First-principles data

formula, space group, method, B0 [GPa], expt.
calcite-type iron(II) carbonate, -, r2SCAN+D4, 128, bulk modulus = 117 GPa
CaZn2, Imma, rev-vdW-DF2, 47, -
chalcopyrite zinc tin diarsenide, I-42d, PBE, 53, -
C15 CaAl2, -, "PET-OMAD, Reuss's bound at 300 K, on a structure that the potential relaxed and DFT didn't", 53, bulk modulus = 47 GPa